Calculated properties

| formula | symmetry | case | theory | remark | average electron effective mass [m₀] |
|---|---|---|---|---|---|
| La3Y2AlO9 | P3m1 | - | PBEsol | - | 0.84 |
| Ca2SnO4 | Pbam | +3% biaxial strain in the (010) plane, other dimensions held | PBEsol | - | 0.35 |
| ordered Ba0.25Ca0.75S | Cmmm | - | r2SCAN | doubtful | 0.44 |
| cotunnite (PbCl2) | - | +2.25% shear strain between [010] and [100] | GLLB-SC | - | 0.97 |
| Al3AuO6 | P-1 | at 2 GPa | PBEsol | - | 2.06 |
| scheelite-type CaMoO4 | I41/a | - | rVV10 | - | 2.66 |
| C8H5ClN4 | P-1 | - | HSE06+D3(BJ) | - | 2.07 |
| Ge3TeSeS4 | - | sheet | rSCAN | doubtful | 0.27 |
| Ag3SO4F | P-43m | -1.2% biaxial strain in the (001) plane | HSE06 | - | 0.45 |
| RbLiH2Br2Cl2 | C2 | - | HSE06 | - | 0.44 |
| Li2CdGeSe2Te2 | Fmm2 | - | OFR2 | - | 0.27 |
| Tl2PbBr4 | C2/m | -3.6% uniaxial strain along [100], other dimensions held | GLLB-SC | - | 0.34 |